DFT results

Within r²SCAN, monoclinic Sr2Cu2S3 (No. 12) is found to have an average atomic basin volume of strontium from Bader analysis of 18.5 Å3, an average atomic basin volume of copper from Bader analysis of 13.4 Å3 and an average atomic basin volume of sulfur from Bader analysis of 26.7 Å3.
Within r²SCAN, tetragonal Mg3Ir5B2 (No. 127) is found to have an average atomic basin volume of magnesium from Bader analysis of 5.0 Å3, an average atomic basin volume of iridium from Bader analysis of 20.9 Å3 and an average atomic basin volume of boron from Bader analysis of 6.2 Å3.
orthorhombic CsH2SI (No. 51) was studied in r2SCAN+rVV10, where its average atomic basin volume of cesium from Bader analysis equals 40.0 Å3, its average atomic basin volume of hydrogen from Bader analysis equals 6.6 Å3, its average atomic basin volume of sulfur from Bader analysis equals 32.9 Å3 and its average atomic basin volume of iodine from Bader analysis equals 56.9 Å3.
monoclinic Ba3ZnIrO6 (No. 15) was studied in r²SCAN, where its average atomic basin volume of barium from Bader analysis equals 22.8 Å3, its average atomic basin volume of zinc from Bader analysis equals 11.2 Å3, its average atomic basin volume of iridium from Bader analysis equals 12.0 Å3 and its average atomic basin volume of oxygen from Bader analysis equals 13.3 Å3.
monoclinic ZnScVO4 (No. 12) was studied in r2SCAN+U, where its average atomic basin volume of zinc from Bader analysis equals 11.0 Å3, its average atomic basin volume of scandium from Bader analysis equals 8.1 Å3, its average atomic basin volume of vanadium from Bader analysis equals 7.9 Å3 and its average atomic basin volume of oxygen from Bader analysis equals 12.9 Å3.
Within r²SCAN, spinel ZnSc2Se4 is found to have an average atomic basin volume of zinc from Bader analysis of 15.1 Å3, an average atomic basin volume of scandium from Bader analysis of 10.7 Å3 and an average atomic basin volume of selenium from Bader analysis of 32.5 Å3.
Within r²SCAN, Na6(AsF6)F6 (P-1) is found to have an average atomic basin volume of sodium from Bader analysis of 8.5 Å3, an average atomic basin volume of arsenic from Bader analysis of 5.0 Å3 and an average atomic basin volume of fluorine from Bader analysis of 16.2 Å3.
monoclinic PuBr5Cl (No. 8) was studied in r2SCAN+rVV10, where its average atomic basin volume of plutonium from Bader analysis equals 18.7 Å3, its average atomic basin volume of bromine from Bader analysis equals 36.0 Å3 and its average atomic basin volume of chlorine from Bader analysis equals 29.9 Å3.
Within r²SCAN, orthorhombic LaPt2Al (No. 62) is found to have an average atomic basin volume of lanthanum from Bader analysis of 20.7 Å3, an average atomic basin volume of platinum from Bader analysis of 28.0 Å3 and an average atomic basin volume of aluminum from Bader analysis of 6.4 Å3.
Within r²SCAN, HfMn3B2 (P6/mmm) is found to have an average atomic basin volume of hafnium from Bader analysis of 13.6 Å3, an average atomic basin volume of manganese from Bader analysis of 11.1 Å3 and an average atomic basin volume of boron from Bader analysis of 10.1 Å3.
Within r²SCAN, trigonal CaRuVO6 (No. 163) is found to have an average atomic basin volume of calcium from Bader analysis of 12.2 Å3, an average atomic basin volume of ruthenium from Bader analysis of 9.8 Å3, an average atomic basin volume of vanadium from Bader analysis of 6.2 Å3 and an average atomic basin volume of oxygen from Bader analysis of 13.6 Å3.
orthorhombic Ti2VAl3 (No. 65) was studied in r²SCAN, where its average atomic basin volume of titanium from Bader analysis equals 12.5 Å3, its average atomic basin volume of vanadium from Bader analysis equals 14.9 Å3 and its average atomic basin volume of aluminum from Bader analysis equals 18.0 Å3.
Within r²SCAN, hexagonal Ho5Si3B (No. 193) is found to have an average atomic basin volume of holmium from Bader analysis of 17.1 Å3, an average atomic basin volume of silicon from Bader analysis of 30.8 Å3 and an average atomic basin volume of boron from Bader analysis of 18.2 Å3.
KTi2F7 (P2/m) was studied in r2SCAN+U, where its average atomic basin volume of potassium from Bader analysis equals 19.4 Å3, its average atomic basin volume of titanium from Bader analysis equals 7.9 Å3 and its average atomic basin volume of fluorine from Bader analysis equals 13.9 Å3.
Within r²SCAN, tetragonal CaMg2Rh2 (No. 127) is found to have an average atomic basin volume of calcium from Bader analysis of 13.9 Å3, an average atomic basin volume of magnesium from Bader analysis of 6.2 Å3 and an average atomic basin volume of rhodium from Bader analysis of 31.6 Å3.
Within r²SCAN, monoclinic Gd2Ti2O7 (No. 12) is found to have an average atomic basin volume of gadolinium from Bader analysis of 15.5 Å3, an average atomic basin volume of titanium from Bader analysis of 8.0 Å3 and an average atomic basin volume of oxygen from Bader analysis of 17.2 Å3.
triclinic C12H17Cl3N2Pd (No. 2) was studied in r2SCAN+rVV10, where its average atomic basin volume of nitrogen from Bader analysis equals 9.6 Å3, its average atomic basin volume of hydrogen from Bader analysis equals 6.2 Å3, its average atomic basin volume of palladium from Bader analysis equals 18.4 Å3, its average atomic basin volume of carbon from Bader analysis equals 9.5 Å3 and its average atomic basin volume of chlorine from Bader analysis equals 31.5 Å3.
ZrCuSi (Pnma) was studied in r²SCAN, where its average atomic basin volume of zirconium from Bader analysis equals 14.2 Å3, its average atomic basin volume of copper from Bader analysis equals 14.0 Å3 and its average atomic basin volume of silicon from Bader analysis equals 18.1 Å3.
tetragonal Ti2FePdSb2 (No. 122) was studied in r²SCAN, where its average atomic basin volume of titanium from Bader analysis equals 11.4 Å3, its average atomic basin volume of iron from Bader analysis equals 15.6 Å3, its average atomic basin volume of palladium from Bader analysis equals 21.2 Å3 and its average atomic basin volume of antimony from Bader analysis equals 25.2 Å3.
Within r²SCAN, hexagonal La2Pd2SiP (No. 187) is found to have an average atomic basin volume of lanthanum from Bader analysis of 21.5 Å3, an average atomic basin volume of palladium from Bader analysis of 22.1 Å3, an average atomic basin volume of silicon from Bader analysis of 21.7 Å3 and an average atomic basin volume of phosphorus from Bader analysis of 22.3 Å3.
orthorhombic SbTe2 (No. 64) was studied in r2SCAN+rVV10, where its average atomic basin volume of antimony from Bader analysis equals 25.0 Å3 and its average atomic basin volume of tellurium from Bader analysis equals 34.7 Å3.
Within r²SCAN, Y2ScGa6 (P6/mmm) is found to have an average atomic basin volume of yttrium from Bader analysis of 16.6 Å3, an average atomic basin volume of scandium from Bader analysis of 13.3 Å3 and an average atomic basin volume of gallium from Bader analysis of 22.4 Å3.
orthorhombic BaTa6O16 (No. 38) was studied in r²SCAN, where its average atomic basin volume of barium from Bader analysis equals 21.9 Å3, its average atomic basin volume of tantalum from Bader analysis equals 9.1 Å3 and its average atomic basin volume of oxygen from Bader analysis equals 14.0 Å3.
Within r2SCAN+rVV10, Cs3NaCu2Cl6 (P-3m1) is found to have an average atomic basin volume of cesium from Bader analysis of 39.1 Å3, an average atomic basin volume of sodium from Bader analysis of 8.9 Å3, an average atomic basin volume of copper from Bader analysis of 17.5 Å3 and an average atomic basin volume of chlorine from Bader analysis of 34.2 Å3.